Formula & Space group & Case & Functional & Remark & Result \\
\hline
Ta3NbC & C2/m & - & HSE12s & - & electronic density of states near the Fermi level (within about 0.2 eV) 0.558 states/eV per atom \\
NbRu5NiAl5 & I-4m2 & neutral Al vacancy (site 3 of 3), 24-atom cell, from the pure elements & HSE06 & doubtful: it includes the strain energy of another functional's geometry & E$_{f}$ 5.05 eV \\
Ir$_{2}$In$_{5}$ & - & film with its surfaces parallel to the (001) planes, ≈11 Å thick, In → Ga substitution at the outermost In sites & HSE06 & - & calculated bandgap energy 0.00 eV \\
Hf$_{3}$N$_{2}$O$_{3}$ & Cm & selenium on the nitrogen site (site 1 of 4), substituted fraction x = 1/8 & r²SCAN & - & a-axis length 10.48 Å; b-axis lattice constant 4.039 Å; c-axis lattice parameter 10.47 Å; change in average atomic volume 0.619 % \\
MnRhTe & F-43m & (110) surface, 4.3 Å film & HSEsol & - & electronic density of states near the Fermi level (within about 0.2 eV) 0.399 states/eV per atom; spin polarisation of the electronic states near the Fermi level 75.00 %; largest single-site spin moment (m$_{max}$) 4.260 μ_B \\
Ba$_{2}$LaNbO$_{6}$ & C2/m & lead on the niobium site, substituted fraction x = 1/4 & r²SCAN+rVV10 & - & substitution energy 8.97 eV \\
Ba$_{2}$CdAsP & Ima2 & - & r²SCAN & doubtful & m$_{h}$* (harmonic average over directions) 0.554 mₑ \\
silver nitrate (AgNO$_{3}$) & P2$_{1}$2$_{1}$2 & (001) surface plane, thickness t = 15.3 Å & LDA & - & calculated min. direct gap 2.126 eV \\